compound	method	ionisation energy of a hydrogen-like donor [meV]	donor Bohr radius [Å]	static permittivity εs in the screened Coulomb potential of a point charge
ZnSc2O4 spinel	DFT-r2SCAN	36.06	12.7	15.5